Simulation summary

Within ωB97M-V/SMD//B3LYP-D4, the TS2 structure on the Sn–O cleavage pathway of Sn(OH)$_2$F-OSn(OH)$_3$ (a molecular model of SnO$_2$) reacting with HCl in water (3 further explicit waters, etchant at 1 mol/L, its parts already together, a path on which the metal first binds the new group; at this point: Sn-O breaks) is found to have a WBI(Sn–O_leaving) of 0.05, a central Sn atomic charge (IAO) of 1.87 e and an IAO charge q(O) of the leaving atom of -0.93 e.
intermediate 2 of the Sn(OH)$_3$-OSn(OH)$_3$ + HF$_2$⁻ reaction in water (Sn–O scission, cluster model of SnO$_2$) (no further explicit waters, etchant at 1 mol/L, a path on which the metal first binds the new group; at this point: with the bond whole and a new group other than water on the metal) was studied in ωB97M-V/SMD//B3LYP-D4, where its WBI(Sn–O_leaving) equals 0.67, its central Sn atomic charge (IAO) equals 2.03 e and its IAO charge q(O) of the leaving atom equals -1.05 e.
the second intermediate on the aqueous pathway in which H$_2$O$_2$ keeps its O-O bond while breaking the Sn-O bond of the Sn(OH)$_2$F-OSn(OH)$_3$ cluster representing SnO$_2$ (3 further explicit waters, etchant at 1 mol/L, a path on which the metal first binds the new group; at this point: with the bond whole and a new group other than water on the metal) was studied in ωB97M-V/SMD//B3LYP-D4, where its WBI(Sn–O_leaving) equals 0.46, its central Sn atomic charge (IAO) equals 2.00 e and its IAO charge q(O) of the leaving atom equals -0.85 e.